DFT results

CsLiMnSe2 (I-4m2) by r²SCAN+rVV10 shifted to the HSE06 gap -> ordinary index n_o at 589 nm (E ⊥ c) 2.27, real part of the refractive index for E ∥ c at 589 nm 2.15
HfMn2Se6 (C2/m) by r²SCAN+rVV10 shifted to the HSE06 gap -> index of refraction at 589 nm for light polarized 31° from the c-axis 3.72, refractive index at 589 nm in a direction 15° from the a axis 3.50, refractive index for 589 nm light polarised parallel to the b-axis 3.85
Ag3IrF6 (P21/c) by r²SCAN shifted to the HSE06 gap -> refractive index for 589 nm light polarised parallel to the b-axis 1.85, index of refraction at 589 nm for light polarized 9° from the c-axis 1.86, refractive index nearly perpendicular to (100) at a wavelength of 589 nm 1.89
Ca4Cu5O10 (Cmme) by r²SCAN shifted to the HSE06 gap -> refractive index at 589 nm for light polarized along a 2.50, refractive index for 589 nm light polarised parallel to the b-axis 2.87, real part of the refractive index for E ∥ c at 589 nm 1.86
AuPoRb (Pmma) by r²SCAN shifted to the HSE06 gap + SOC -> refractive index at 589 nm for light polarized along a 3.59, refractive index for 589 nm light polarised parallel to the b-axis 2.26, real part of the refractive index for E ∥ c at 589 nm 5.15
F3Mo (R-3c) by r²SCAN+U shifted to the HSE06 gap -> ordinary index n_o at 589 nm (E ⊥ c) 1.66, real part of the refractive index for E ∥ c at 589 nm 1.68
AgNbRb2Se4 (Fddd) by r²SCAN+rVV10 shifted to the HSE06 gap -> refractive index at 589 nm for light polarized along a 2.59, refractive index for 589 nm light polarised parallel to the b-axis 2.50, real part of the refractive index for E ∥ c at 589 nm 2.44
B5Be2GdO11 (Pna21) by r²SCAN shifted to the HSE06 gap -> refractive index at 589 nm for light polarized along a 1.62, refractive index for 589 nm light polarised parallel to the b-axis 1.63, real part of the refractive index for E ∥ c at 589 nm 1.61
Be2H8K3Li (P-3m1) by r²SCAN shifted to the HSE06 gap -> ordinary index n_o at 589 nm (E ⊥ c) 1.69, real part of the refractive index for E ∥ c at 589 nm 1.67
Al2C2Ca (P-3m1) by r²SCAN shifted to the HSE06 gap -> ordinary index n_o at 589 nm (E ⊥ c) 2.89, real part of the refractive index for E ∥ c at 589 nm 3.10
K4La3BiS8 (R-3m) by r²SCAN shifted to the HSE06 gap + SOC -> ordinary index n_o at 589 nm (E ⊥ c) 2.53, real part of the refractive index for E ∥ c at 589 nm 2.31
C9H13N3O4 (P-1) by r²SCAN+rVV10 shifted to the HSE06 gap -> refractive index at 589 nm in a direction 33° from the a axis 1.48, 589 nm refractive index along an indicatrix axis inclined at 51° to b 1.81, index of refraction at 589 nm for light polarized 29° from the c-axis 1.81